Within r²SCAN+rVV10, CaGd2ThAs4 [#166] is found to have a theoretical lowest direct bandgap of 0.28 eV.